TASK run on orthorhombic Ge2MgSe2Te (space group Immm) finished: hole mass (harmonic mean over directions) = 0.106 m_e
DFT (r2SCAN) run on rhombohedral Be2Zn3STe4 (space group R3m) finished: hole mass (harmonic mean over directions) = 0.297 m_e
DFT (PBEsol) run on CaB2ZrO6 (space group R-3c) finished: hole mass (harmonic mean over directions) = 2.141 m_e, shear modulus (Hill average) = 45.02 GPa, Young's modulus (Hill average) = 119.8 GPa, elastic constant C11 = 233.0 GPa, elastic constant C12 = 83.69 GPa
DFT-LDA run on trigonal B2Al2P3As (space group P3m1) finished: hole mass (harmonic mean over directions) = 0.368 m_e